DFT (r2SCAN) predicts that the CsCl-type RhAl(110) / CsCl-type IrAl(110) junction (layers bottom-up, max. strain 0.3%, close-packed directions parallel) (remark: an idealized interface) has an interlayer spacing (between the lower RhAl and the upper IrAl) of 2.11 Å, a shortest Al-Al distance (between the lower RhAl and the upper IrAl) of 2.99 Å, a shortest Al-Ir distance (between the lower RhAl and the upper IrAl) of 2.59 Å, a shortest Rh-Al distance (between the lower RhAl and the upper IrAl) of 2.57 Å and a shortest Rh-Ir distance (between the lower RhAl and the upper IrAl) of 2.98 Å.